C3H9ClPb (P21/m) was studied in HSE06+D3, where its density equals 2.840 g/cm³, its average nearest-neighbor distance equals 1.273 Å, its β (conventional cell) equals 89.93 degrees and its average distance from the Pb site to its 3 nearest neighbors equals 2.198 Å.
Within r²SCAN, Pb3P4 (P-43m, cubic) is found to have a density of 6.403 g/cm³, an average nearest-neighbor distance of 2.645 Å, a lattice parameter a of 5.782 Å and an average distance from the Pb site to its 4 nearest neighbors of 2.645 Å.
CdAu2Ga (P63/mmc) was studied in r²SCAN, where its density equals 12.73 g/cm³, its average nearest-neighbor distance equals 2.735 Å, its lattice parameter a equals 4.416 Å, its c-axis lattice parameter equals 8.902 Å and its average distance from the Cd site to its 8 nearest neighbors equals 2.946 Å.
Within r²SCAN, NaAu2PO4 (I-42m, tetragonal) is found to have a density of 7.861 g/cm³, an average nearest-neighbor distance of 1.866 Å, a lattice parameter a of 6.098 Å, a c-axis lattice parameter of 5.817 Å and an average distance from the Na site to its 18 nearest neighbors of 3.057 Å.
Mg3GeO (Pm-3m, cubic) was studied in r²SCAN, where its density equals 3.627 g/cm³, its average nearest-neighbor distance equals 2.273 Å, its lattice parameter a equals 4.198 Å and its average distance from the Mg site to its 2 nearest neighbors equals 2.099 Å.
Within r²SCAN+rVV10, CsNiRhCl6 (P-31m, trigonal) is found to have a density of 3.305 g/cm³, an average nearest-neighbor distance of 2.462 Å, a lattice parameter a of 6.129 Å, a c-axis lattice parameter of 15.66 Å and an average distance from the Cs site to its 3 nearest neighbors of 3.223 Å.
Within r²SCAN, Ni4IrCu2 (C2/m, monoclinic) is found to have a density of 11.61 g/cm³, an average nearest-neighbor distance of 2.482 Å, a lattice parameter a of 10.81 Å, a lattice constant b of 2.559 Å, a c-axis lattice parameter of 6.158 Å and a β (conventional cell) of 111.6 degrees.
Au2InSn (R3m) was studied in PBEsol, where its density equals 11.59 g/cm³, its average nearest-neighbor distance equals 2.807 Å, its lattice parameter a equals 3.960 Å, its c-axis lattice parameter equals 19.86 Å and its minimum distance from Au to any other atom equals 2.792 Å.
MgCd3Zn6S10 (Pm, monoclinic) was studied in HSE06, where its density equals 4.085 g/cm³, its average nearest-neighbor distance equals 2.380 Å, its lattice parameter a equals 6.822 Å, its lattice constant b equals 3.942 Å, its c-axis lattice parameter equals 16.40 Å and its β (conventional cell) equals 97.99 degrees.
ZrTi3B2 (P-1) was studied in r²SCAN, where its density equals 5.079 g/cm³, its average nearest-neighbor distance equals 2.189 Å, its lattice parameter a equals 5.527 Å, its lattice constant b equals 5.527 Å and its c-axis lattice parameter equals 6.225 Å.
MnRu2In3 (P4/mmm, tetragonal) was studied in PBEsol, where its density equals 10.21 g/cm³, its average nearest-neighbor distance equals 2.744 Å, its lattice parameter a equals 3.241 Å, its c-axis lattice parameter equals 9.318 Å and its average distance from the Ru site to its 14 nearest neighbors equals 2.952 Å.
Within r²SCAN, Lu4AuCu2Ga (R-3m) is found to have a density of 11.22 g/cm³, an average nearest-neighbor distance of 2.938 Å, a lattice parameter a of 4.849 Å, a c-axis lattice parameter of 23.85 Å and a mean distance between the Lu site and its first-shell neighbors of 3.098 Å.
Cd2Sn4Se5Te (P3m1, trigonal) was studied in r²SCAN, where its density equals 6.323 g/cm³, its average nearest-neighbor distance equals 2.946 Å, its lattice parameter a equals 4.247 Å, its c-axis lattice parameter equals 20.54 Å and its average distance from the Cd site to its 6 nearest neighbors equals 2.926 Å.
Ir2Ni2Ge3Si (Pm) was studied in r²SCAN, where its density equals 10.81 g/cm³, its average nearest-neighbor distance equals 2.396 Å, its lattice parameter a equals 5.245 Å, its lattice constant b equals 3.562 Å, its c-axis lattice parameter equals 6.145 Å and its β (conventional cell) equals 90.20 degrees.
TaNbAsO7F (Amm2) was studied in r²SCAN, where its density equals 6.451 g/cm³, its average nearest-neighbor distance equals 1.885 Å, its lattice parameter a equals 3.742 Å, its lattice constant b equals 6.441 Å, its c-axis lattice parameter equals 10.25 Å and its average distance from the As site to its 6 nearest neighbors equals 1.866 Å.
TaNi7 (Fm-3m, cubic) (under uniaxial strain of +3% in the [110] direction) was studied in PBEsol, where its density equals 10.88 g/cm³, its average nearest-neighbor distance equals 2.504 Å, its min. Ni–1NN distance equals 2.504 Å, its longest center-to-vertex distance in the Ni coordination polyhedron equals 2.585 Å and its average strain perpendicular to the loading direction equals -0.947 %.
CoNiAl2 (P4/mmm, tetragonal) was studied in r²SCAN, where its density equals 6.191 g/cm³, its average nearest-neighbor distance equals 2.458 Å, its lattice parameter a equals 2.828 Å, its c-axis lattice parameter equals 5.754 Å and its average distance from the Co site to its 8 nearest neighbors equals 2.453 Å.
Ag4CuAl5 (P4/mmm) was studied in r²SCAN, where its density equals 6.638 g/cm³, its average nearest-neighbor distance equals 2.765 Å, its lattice parameter a equals 2.865 Å, its c-axis lattice parameter equals 19.20 Å and its average distance from the Ag site to its 8 nearest neighbors equals 2.845 Å.
C14H14N4Se6 (P-1) was studied in r²SCAN+D3(BJ), where its density equals 2.793 g/cm³, its average nearest-neighbor distance equals 1.236 Å, its lattice parameter a equals 3.103 Å, its lattice constant b equals 9.704 Å, its c-axis lattice parameter equals 14.24 Å and its mean distance between the Se site and its first-shell neighbors equals 1.879 Å.
Within PBEsol, CsHTe (P2_1/m, monoclinic) (pressure: 2 GPa) is found to have a density of 4.980 g/cm³, an average nearest-neighbor distance of 2.089 Å, a min. H–1NN distance of 1.680 Å, a longest center-to-vertex distance in the H coordination polyhedron of 1.680 Å and a change in cell volume of -21.85 %.
CaTiO3 (Amm2) was studied in PBEsol, where its density equals 3.917 g/cm³, its average nearest-neighbor distance equals 1.962 Å, its lattice parameter a equals 3.824 Å, its lattice constant b equals 5.429 Å, its c-axis lattice parameter equals 5.552 Å and its average distance from the Ca site to its 12 nearest neighbors equals 2.750 Å. Experiment gives CaTiO3 (Pnma) a density of 4 g/cm³.
ZrSi5Ge6 (P3m1) was studied in r²SCAN, where its density equals 4.090 g/cm³, its average nearest-neighbor distance equals 2.423 Å, its lattice parameter a equals 3.943 Å, its c-axis lattice parameter equals 20.13 Å and its average distance from the Zr site to its 4 nearest neighbors equals 2.635 Å.
Within HSE06, MgZn3Se4 (P-43m, cubic) is found to have a density of 4.648 g/cm³, an average nearest-neighbor distance of 2.487 Å, a lattice parameter a of 5.765 Å and an average distance from the Se site to its 4 nearest neighbors of 2.497 Å.
FeSiAl (I4mm, tetragonal) was studied in PBEsol, where its density equals 5.116 g/cm³, its average nearest-neighbor distance equals 2.432 Å, its lattice parameter a equals 3.039 Å, its c-axis lattice parameter equals 7.795 Å and its average distance from the Si site to its 10 nearest neighbors equals 2.526 Å.